bare β-Si3N4(0001), reacted SiF4 (split into F3Si (on N and Si) and F (on Si)), coverage 0.67 per nm² by r2SCAN on r2SCAN+rVV10 geometries (remark: the surface is metastable, as it has a lower form; other products may be lower) → adsorbate-induced VL shift vs. the surface before adsorption -0.01 eV
clean (010) surface of β-Ga2O3, intact adsorbed acetic acid, surface concentration Γ = 0.73 nm⁻² by r2SCAN on r2SCAN+rVV10 geometries (remark: the surface is metastable, as it has a lower form; at best metastable, as a reacted form is lower; a bond of the surface opens) → adsorbate-induced VL shift vs. the surface before adsorption -0.10 eV
clean Ge(100)-p(2×2) with buckled dimers, adsorbed product of the step N2H4 → NHNH2* + H* (N2H4 dissociates at a bond to H), surface concentration Γ = 0.78 nm⁻² by r2SCAN on r2SCAN+rVV10 geometries (remark: the product may have lower forms) → adsorbate-induced VL shift vs. the surface before adsorption -0.67 eV
hydroxylated (0001) surface of α-Al2O3 with OH coverages of 5.1 nm⁻² (terminal) and 5.1 nm⁻² (bridging), adsorbed product of the step O-H* + Hf(NEtMe)4 → O-Hf(NEtMe)3* + HNEtMe, surface concentration Γ = 0.73 nm⁻² by r2SCAN on r2SCAN+rVV10 geometries (remark: the product may have lower forms) → adsorbate-induced VL shift vs. the surface before adsorption -0.07 eV
fluorinated monoclinic HfO2(001), with 7.6 bridging F per nm², reacted NF3 (split into NO (with O from the slab, with no bond to the surface) and 3 × F (on Hf)), coverage 0.95 per nm² by r2SCAN on r2SCAN+rVV10 geometries (remark: one of several forms of this termination; the surface is metastable, as it has a lower form; other products may be lower) → adsorbate-induced VL shift vs. the surface before adsorption -0.49 eV
bare wurtzite ZnO(10-10), reacted SiH4 (split into SiH3 (on O) and H (on Zn)), coverage 0.75 per nm² by r2SCAN on r2SCAN+rVV10 geometries (remark: other products may be lower) → adsorbate-induced VL shift vs. the surface before adsorption 0.00 eV
(101) surface of α-cristobalite SiO2 with a single-silanol density of 4.9 nm⁻², adsorbed product of the step O-H* + Cu(hfac)2 → O-Cu(hfac)* + Hhfac, surface concentration Γ = 0.61 nm⁻² by r2SCAN on r2SCAN+rVV10 geometries (remark: the product may have lower forms) → adsorbate-induced VL shift vs. the surface before adsorption -0.32 eV
bare (-111) surface of monoclinic ZrO2, intact adsorbed TaCl5, surface concentration Γ = 0.75 nm⁻² by r2SCAN on r2SCAN+rVV10 geometries → adsorbate-induced VL shift vs. the surface before adsorption 0.83 eV
pristine anatase TiO2(101), intact adsorbed trisilylamine, surface concentration Γ = 0.86 nm⁻² by r2SCAN on r2SCAN+rVV10 geometries (remark: at best metastable, as a reacted form is lower) → adsorbate-induced VL shift vs. the surface before adsorption -0.50 eV